Simulation summary

Formula; Space group; Functional; Remark; Result
In2GaNSb2; P3m1; hybrid DFT (HSE06); -; N(E) within ~0.2 eV of EF 0.115 states/eV per atom
BaAu2HfSe3S; P1, No. 1; DFT-PBEsol; -; "crystallographic density Dx 7.594 g/cm³; average distance from each atom to its closest neighbor 2.525 Å; lattice constant a 6.267 Å; b lattice parameter 6.592 Å; cell parameter along the c axis 6.653 Å; average first-shell bond length around the Au site 2.824 Å"
InAlGa2Se6; Cm, No. 8; DFT-PBEsol; without LO-TO splitting; highest Γ-point phonon frequency 307 cm^-1
Na2InAlSeS3; P1, No. 1; r2SCAN+SOC; doubtful; hole effective mass (harmonic mean over directions) 0.774 mₑ
NbMo2; Fmmm, No. 69; DFT-PBEsol; without LO-TO splitting; highest Γ-point phonon frequency 238 cm^-1
Ti3W3Au2; R32, No. 155; r2SCAN+rVV10; -; E_form -0.07 eV atom⁻¹
Zn7S2Se3Te2; R3m; Stillinger-Weber (force field); without LO-TO splitting; highest Γ-point phonon frequency 423 cm^-1
Nb6MoPt; Pm-3, No. 200; SG4; -; N(E) within ~0.2 eV of EF 1.031 states/eV per atom